First-principles data

Crystal	Space group	Theory	Remark	Electron band mass [mₑ]
RbNaI$_2$O$_6$	Pm	DFT (PBEsol)	-	0.41
La$_2$Lu$_2$S$_4$TeSe	C2	HISS	-	0.47
RbScC$_2$S$_6$	R$\bar{3}$	mBEEF	doubtful	0.88
ScSiSe$_3$	R$\bar{3}$	rVV10	-	0.96
BeMg3SeTe2S	Cm	PBEsol+D3(BJ)	-	0.22
MgCd$_4$Te$_5$	Imm2	DFT (r2SCAN)	-	0.12
Cs2NaInI4	P2/m	DFT (LDA)	-	0.53
Fr2PdH6	Fm-3m	DFT (r2SCAN)	-	1.05
AlScGe$_2$O$_7$	C2	DFT (PBEsol)	-	0.42
KNa$_3$H$_2$O$_2$Cl$_2$	Pm	r²SCAN+D3(BJ)	-	0.45
Ta2RuNiSn2	I-42d	r²SCAN+rVV10	-	0.65
CoIr$_3$Sb$_4$TeSe$_3$	R3	DFT (r2SCAN)	-	0.42